First-principles data

tetragonal Sc5Ir4Cu (P4/mmm, #123) | r²SCAN | spectral reflectance R(λ) at 450 nm: 33 % | spectral reflectance R(λ) at 550 nm: 52 % | spectral reflectance R(λ) at 633 nm: 65 % | spectral reflectance R(λ) at 650 nm: 66 %